Calculated properties

When Ca2NiCoSi4O12 (C2) is calculated with HSE06 hybrid DFT, the calculated Eg is 4.87 eV.